First-principles data

According to r2SCAN, a hexagonal GdMgAu(0001) slab in No. 189 has a surface energy per unit area of 1.07 J/m2.
At the r²SCAN+rVV10 level, monoclinic CeBi3S6 in No. 11 (remark: the magnetic order is undecided) shows a max. atomic moment of 0.98 μB and a magnetization of 0.00 T.